DFT results

Crystal & Symmetry & Case & Functional & Remark & Result \\
\hline
Al4MgSr & P6/mmm & (10-10)-oriented surface, 16.1 Å film & DFT (LDA) & doubtful: it includes the strain energy of another functional's geometry & surface energy 1.1 J/m2 \\
Y3Ru2Al9 & Immm & Ge substituting for Al (8-fold site), 1 in 18 & DFT (LDA) & - & density of states within about 0.4 eV of the Fermi level 0.409 states/eV per atom \\
Heusler HfPd2Sn & Fm-3m & (110)-oriented surface, 4.6 Å film & r2SCAN+SOC & - & work function 4.2 eV \\
ordered NaCl0.8Br0.2 & C2/m & (110)-oriented surface, 15.1 Å film & SevenNet-l3i5 (machine-learned potential) & - & surface energy 0.3 J/m2 \\
Al5As6In & C2 & (100)-oriented surface, 18.3 Å film & EV93 & - & computed band gap 1.3 eV \\
CuHf4Pd & Cmmm & Fe atom occupying a Cu lattice site (Fe_Cu), 1 in 6 & DFT-r2SCAN & - & substitution energy 0.8 eV \\
AuCaSb & P6_3mc & (11-20)-oriented surface, 4.6 Å film & AM05 & - & ionization energy 3.6 eV \\
ordered Cd0.4Zn0.6S & C2 & (100)-oriented surface, 4.4 Å film & DFT-HSE06 & - & computed smallest direct gap 2.530 eV \\
C3Nb3TaV2 & P3m1 & neutral antisite Nb on the Ta sublattice (Nb_Ta), 36-atom cell & GAM & - & density of states within about 0.4 eV of the Fermi level 0.539 states/eV per atom \\
O12Sb6Te & R-3 & - & r2SCAN+D3(BJ) & - & formation energy -1.4 eV/atom \\
TaPd2 & Immm & Fe substituting for Pd, 1 in 18 & DFT-PBEsol & - & substitution energy 1.3 eV \\
LaLuO2 & R-3m & - & v2-sregTM & - & density of states within about 0.4 eV of the Fermi level 0.249 states/eV per atom \\